Simulation summary

Within PBEsol, Si_Hf in an MIM capacitor (monoclinic HfO2(010) dielectric, Mo(110) electrodes, 5.6 extra O/nm²) (in the m-HfO2 dielectric, 3.1 Å from the terminating plane of the electrode at interface 1, first shell of 7 O, density per area 9.4×10¹³ cm⁻²) (remark: one site in one model; includes another atom's leaving its site) is found to have a Bader electrons gained by the electrode from the defect of -0.10 and a Bader charge of the Si atom of 3.18 e. Within r2SCAN+rVV10, the band of the C-H stretch of CH3 bonded to N (the lower in wavenumber of 2 such; 2 modes per cell) at the reacting site before the step NMe2* + H* → HNMe2 (earlier: HNMe2 dissociates at a bond to H) on bare (0001)-oriented Ru (supercell cross-section 1.0 nm²) (remark: such values missed their lab check in r2SCAN+rVV10) is found to have a harmonic vibrational frequency (intensity-weighted average) of 2795 1/cm, a Morse-estimated fundamental ν_01 of 2643 1/cm and a harmonic band position after H → D exchange of 2033 1/cm. Zr2Cd (I4/mmm) (r2SCAN-optimized geometry) was studied in PBEsol, where its (ρ₀λ)_a, constant mean free path equals 11.7 ×10⁻¹⁶ Ω m², its ρ₀λ product along c (constant mean free path approximation) equals 16.8 ×10⁻¹⁶ Ω m² and its resistivity × mean free path (constant MFP, based on direction-averaged conductivity) equals 13.1 ×10⁻¹⁶ Ω m². Within B3LYP-D4/C-PCM, the 1st TS of Si-O scission in SiO2 wet etching (etchant HCl, water solvent, cluster model SiF3-OSi(OH)3) (3 further explicit waters, etchant at 1 mol/L, its parts already together, associative path; at this point: Si-Cl forms and Si-O forms) is found to have a r(Si–O_leaving) of 1.641 angstrom and a magnitude of the imaginary frequency ν‡ of 68 1/cm. Within collision-limit rate theory on ωB97M-V//ωB97X-D3(BJ), the protolysis reaction AlF3(g) + (CH3)2NNH2(g) → Al(CH3N(CH3)NH)F2(g) + HF(g) (remark: this method missed its lab check on rates; no saddle was found, and the real rate may be far lower; the pair may be trapped as a complex) is found to have a log10 per-collision reaction probability (upper bound, 100 °C, high-pressure limit) of -8.5, a log10 per-collision reaction probability (upper bound, 200 °C, high-pressure limit) of -6.9, a log10 per-collision reaction probability (upper bound, 300 °C, high-pressure limit) of -5.8 and a log10 per-collision reaction probability (upper bound, 400 °C, high-pressure limit) of -5.0. the P42/mnm phase of SnO2 in which fluorine substitutes for 1.56% of the oxygen atoms (8.6×10²⁰ dopants per cm³) (periodically doped with neutral impurities, r2SCAN cell parameters from before doping, excluding SOC) was studied in LAK on r2SCAN geometries (remark: not checked against measurements), where its E_F − E_C (rigid-band approximation, undoped host at the same electron concentration) equals 1.074 eV and its rigid-band DOS at E_F of the host at the same n-type carrier concentration equals 1.5e+21 per eV per cm³. Within transition-state theory with Eckart tunneling on PBE0-D3(BJ)//ωB97X-D3(BJ), the gas-phase reaction CH3CH2OH + Si(O)(OSiH3)3 → CH2CH2OH + Si(OH)(OSiH3)3 (second reactant: a molecular model of a non-bridging oxygen, which is an Si-O radical; surface modeled: silica) (remark: not checked against measurements; overstated, as the saddle lies below the reactants) is found to have a log10 of the high-pressure-limit rate constant (cm³ molecule⁻¹ s⁻¹) at 100 °C of -13.0, a log10 of the high-pressure-limit rate constant (cm³ molecule⁻¹ s⁻¹) at 200 °C of -13.7, a log10 of the high-pressure-limit rate constant (cm³ molecule⁻¹ s⁻¹) at 300 °C of -14.1 and a log10 of the high-pressure-limit rate constant (cm³ molecule⁻¹ s⁻¹) at 400 °C of -14.4. Within one-shot HSE06 on r2SCAN+rVV10 orbitals and geometries, an unsupported 6-cation-layer Hf0.5Zr0.5O2 (101) slab cleaved from the tetragonal P42/nmc phase (indexed on a 3.6 × 3.6 × 5.2 Å cell, Hf and Zr in alternate planes, bare, doped with 2 Gd for Hf and 1 O vacancy per 45 Å² cell, dopants in the middle layers) (remark: not checked against measurements; the doped film is only metastable; the k-mesh can miss a band edge; 4f levels left out) is found to have an ionization energy (IE) on the side with the higher vacuum energy of 7.89 eV, a surface ionization potential on the side where the vacuum level lies lower of 7.40 eV, an electron affinity referenced to the higher of the slab's two vacuum levels of 2.59 eV, an electron affinity of the surface with the lower vacuum level of 2.10 eV and a theoretical energy gap (counting any surface states) of 5.3 eV. Within PBEsol, charge-compensated Gd/Ti co-doped polar orthorhombic HfO2 (Pca2_1) with Gd on 6.25% and Ti on 3.12% of cation sites and vacancies on 1.56% of O sites (σ = 0, single SQS configuration, Hf29Gd2TiO63) (remark: not checked against measurements) is found to have a cell parameter a of 5.232 angstrom, a cell length b of 5.045 angstrom and a unit-cell parameter c of 5.071 angstrom. Reacted EtCOOH (split into C3H5O2 (on Zr) and H (on O)) on hydroxylated (-111) surface of monoclinic ZrO2 with 4.5 bridging OH groups per nm² (adsorbate coverage of 0.75 per nm²) was studied in r2SCAN on r2SCAN+rVV10 geometries (remark: other products may be lower), where its change in vacuum level on adsorption (after minus before) equals 0.01 eV. An O atom (bonded to 3 Ga; 2.68 Å from the defect) at interstitial H (charge -1; as H on metal; nearest metals Ga at 1.5 Å, Ga at 2.8 Å, Ga at 3.1 Å, Ga at 3.3 Å and In at 3.4 Å) in indium gallium oxide (amorphous, 1 In per 5 Ga) was studied in HSE06 on r2SCAN geometries (remark: such values missed their lab check; a learned potential made the glass; usually not the lowest form at this charge), where its ¹⁷O QCC (C_Q) equals 5.30 MHz. Within HSE06, an As dangling bond (backed by one Al, one Ga and one In) with added F near the interface of Al2O3 on As-terminated In0.5Ga0.5As(001) (1.1 Å below the upper Al2O3/As-terminated In0.5Ga0.5As(001) interface (interface 1), in the In0.5Ga0.5As) (remark: one site in one model; the site was built around H, so may be tight; a lower structure may be missing; the passivant doesn't stay bonded at the defect; the defect moves or rebonds away from this site; not checked against measurements) is found to have a detachment energy of fluorine as a free atom, with the charge state staying at 0 of 5.36 eV, a detachment energy of fluorine as a free atom, with the charge state staying at -1 of 5.19 eV, an E_b vs. free F atom (E_F = E_V of In0.5Ga0.5As, positive when bound) of 4.80 eV, a F binding energy relative to the gas-phase atom (positive when bound, E_F midway between the VBM and CBM of In0.5Ga0.5As) of 5.06 eV and a binding energy relative to an isolated F atom with the Fermi level at the conduction band minimum of In0.5Ga0.5As (positive = bound) of 5.32 eV. the aqueous cleavage of the Si-N bond of SiF2-NH in the ring SiF2NH(SiH2NH)2 (a cluster model of silicon nitride) by F⁻ (associative attack at 1 molar etchant, with 3 more water molecules included explicitly) was studied in ωB97M-V/SMD//B3LYP-D4 (remark: this method missed its lab check; ωB97M-V's Si-N barriers are far below those from measured etch rates), where its Gibbs free energy barrier at 25 °C (largest rise from the reactants or any preceding minimum) equals 71.8 kJ mol⁻¹, its log10 of the pseudo-first-order Eyring rate constant per bond in s⁻¹ at 25 °C and 1 mol/L etchant equals 0.2 and its log10 of the bimolecular Eyring rate constant per bond (L mol⁻¹ s⁻¹, 25 °C, dilute limit) equals 0.2. cubic CaAuBi (r2SCAN-optimized geometry) was studied in r2SCAN (remark: without dispersion, so weakly bound layers or chains may lie too far apart), where its ρλ at constant λ equals 95.3 ×10⁻¹⁶ Ω m². Within B3LYP-D4/C-PCM, the first transition state (TS1) for OH⁻ attack on GeCl2(OH)-OGeH3 (a cluster representing GeO2) leading to Ge–O bond rupture in water (3 further explicit waters, etchant at 1 mol/L, associative path; at this point: Ge-O forms and 2 H transfers) is found to have a r(Ge–O_leaving) of 1.774 angstrom, a magnitude of the imaginary frequency ν‡ of 712 1/cm, a Ge-O distance (forming bond) of 2.213 angstrom and an angle between the forming bond and the leaving-group bond of 81 °. SrZnSb2 (Pnma) (r2SCAN-relaxed structure, b < c < a) was studied in HSE06 (remark: without dispersion, so weakly bound layers or chains may lie too far apart; its Fermi surface is small, so slight doping could change this greatly), where its Sharvin conductance per unit area through the (001) plane equals 0.0178 ×10¹⁵ S/m², its Sharvin conductance per unit area through the (100) plane equals 0.0158 ×10¹⁵ S/m², its Sharvin conductance per unit area through the (010) plane equals 0.0181 ×10¹⁵ S/m², its Sharvin conductance per unit area through the (110) plane equals 0.0180 ×10¹⁵ S/m², its Sharvin conductance per unit area through the (101) plane equals 0.0177 ×10¹⁵ S/m² and its Sharvin conductance per unit area through the (011) plane equals 0.0185 ×10¹⁵ S/m².